DFT results

| Formula | Space group | Method | Density of states at the Fermi energy [per eV per atom] |
|---|---|---|---|
| Hf3Ti2Ir3 | P63/mcm | r2SCAN meta-GGA | 0.91 |
| Mn6FePt | P4/mmm | r2SCAN meta-GGA | 0.53 |
| HfPd12Sn3 | P4/mmm | r2SCAN meta-GGA | 0.20 |
| Cu5In | C2/m | r2SCAN meta-GGA | 0.29 |
| Sn2BiTe | I41/amd | r2SCAN+rVV10 | 0.46 |
| Mn5Te8 | C2/m | r2SCAN+rVV10 | 0.37 |
| MgMn2Au8 | C2/m | r2SCAN meta-GGA | 0.29 |
| Zr2Ni3Si | R-3m | r2SCAN meta-GGA | 0.86 |